Simulation summary

We ran HSE06 hybrid DFT on an As-for-O substitution (AsO) in wurtzite BeO (charge-neutral, 1 unpaired spin) (remark: its small supercell probably lowers the symmetry; from a small supercell, whose images affect the defect strongly) and found that its dNN(As–Be) is 1.96 angstrom, its spring constant for stretching between arsenic and the closest beryllium atom is 15.1 eV/Å², its d(As–Be) for the 2nd closest Be atom is 1.99 angstrom, its radial As–Be force constant kr (2nd closest neighbouring Be atom) is 13.2 eV/Å², its 3rd shortest As–Be interatomic distance is 1.99 angstrom and its As–Be stretching force constant for the 3rd nearest Be atom is 10.0 eV/Å².